DFT results

Calculations on the Bi_i defect in Ta4N5 (#87) with optB86b-vdW on r²SCAN geometries (remark: not checked against measurements; it pushes an atom of Ta off its site) yield a solution energy of Bi relative to bulk Bi of 7.54 eV. With PBEsol on r²SCAN geometries, we obtain for the Pd_Ni defect in Ni2Si (#62) (lowest-energy inequivalent site, rich limits bounded by the elemental phases or spontaneous vacancy formation, competing compounds not considered) (remark: not checked against measurements) a defect formation energy of dissolved Pd, Ni-rich chemical potentials, bulk Pd reference of 0.19 eV and a defect formation energy of dissolved Pd, Si-rich chemical potentials, bulk Pd reference of -0.74 eV. Calculations on the Zn_N defect in Ta4N3 (#139) (defect rock-salt structure with ordered vacancies, lowest of the crystallographically distinct sites) with r²SCAN (remark: not checked against measurements; the ideal crystal is unstable in this method) yield a dissolution energy of Zn with bulk Zn and N2 as reference states of 6.39 eV. With r²SCAN+rVV10 on r²SCAN geometries, we obtain for an extra magnesium atom in a borosilicate glass with four B to 15 Si atoms (charge +2, Fermi level at the gap centre, ⟨lowest-energy site⟩ averaged over the simulation cells) (remark: not checked against measurements; the glass is a bond-switching model) a solution energy referenced to bulk Mg of 0.00 eV and a solution energy (atomic Mg reference) of -1.81 eV. With r²SCAN, we obtain for the Ir_Hf defect in HfB2 (#191) (remark: not checked against measurements; may not be converged with the cell's size) a solution energy of Ir relative to bulk Ir and bulk Hf of 5.61 eV. Calculations on one H2 molecule in amorphous Y2O3 (at one cell's lowest site, centred 1.55 Å from the nearest atom of the undisturbed glass, closest contact H to O 2.40 Å) with r²SCAN+rVV10 (remark: not checked against measurements; a learned potential made the glass; bonds of the glass change; for the intact gas, which may also react with the glass) yield a solution energy E_sol (gas-phase reference, negative = bound) of 0.23 eV and a zero-point energy correction to the solution energy of 0.16 eV. Calculations on the O_i defect in NiSi (#62) (lowest-energy site, O referenced to gas-phase O2) with r²SCAN+rVV10 on rescaled r²SCAN geometries (remark: not checked against measurements) yield a heat of solution without zero-point correction of -0.06 eV and a ΔE_sol (with r2SCAN ZPE correction) of -0.02 eV. Calculations on the Hf_Rh defect in RhSi (#62) with r²SCAN (remark: not checked against measurements; may not be converged with the cell's size) yield a solution energy of Hf relative to bulk Hf and bulk Rh of 1.58 eV. With RPBE on r²SCAN geometries, we obtain for the Hf_Nb defect in NbAl3 (#139) (Δμ_i ≤ 0 and vacancy E_f ≥ 0 as the only bounds on the rich limits, no limits from other compounds) (remark: not checked against measurements) a defect formation energy of dissolved Hf, Nb-rich chemical potentials, bulk Hf reference of 0.35 eV and a defect formation energy of dissolved Hf, Al-rich chemical potentials, bulk Hf reference of -1.32 eV. With PBEsol on rescaled r²SCAN geometries, we obtain for Cl trapped at a vacancy of Ni in Ni3Si (#221) (Cl coordinated by 4 Ni and 4 Si, vacancy formation energy included, Cl from HCl releasing H2, removed Ni referenced to elemental Ni) (remark: not checked against measurements) a heat of solution without zero-point correction of 4.58 eV and a ΔE_sol (with r2SCAN ZPE correction) of 4.59 eV. Calculations on Pt on Si's site in TiSi2 (Cmcm) (the lowest of the inequivalent sites) with r²SCAN (remark: not checked against measurements) yield a solution energy of Pt relative to bulk Pt and bulk Si of -1.01 eV. With PBEsol on rescaled r²SCAN geometries, we obtain for the O_i defect in RuTi (#221) (energetically preferred site, O with 2 Ru and 4 Ti neighbors, referenced to O2 gas) (remark: not checked against measurements) a heat of solution without zero-point correction of -1.52 eV and a ΔE_sol (with r2SCAN ZPE correction) of -1.49 eV.